one Al atom on free-standing monolayer GaS with one S vacancy in the upper face by HSE06+rVV10 on r2SCAN+rVV10 geometries (remark: the same calculation in r2SCAN+rVV10 missed its lab check; a lower state that displaces an atom of the sheet isn't counted) => maximum binding energy over all sites, relative to the free atom (positive = bound) 2.31 eV, energy of the most strongly bound site measured from the adatom state on the pristine sheet -1.42 eV